Computed values

We ran LAK on r2SCAN geometries on an O atom (bonded to 2 Ga and 1 Zn; 3.89 Å from the defect) at an O vacancy (charge +2; the missing O was bonded to 1 In, 1 Ga and 1 Zn; nearest metals In at 2.3 Å, Zn at 2.4 Å, Ga at 2.7 Å, Zn at 2.9 Å and Zn at 3.5 Å) in low-density a-InGaZnO4 (ρ = 4.75 g/cm³) (remark: such values missed their lab check; a learned potential made the glass; includes a lasting rearrangement of the glass; the sign means little, as η is near 1) and found that its quadrupole coupling C_Q of ¹⁷O is 4.05 MHz.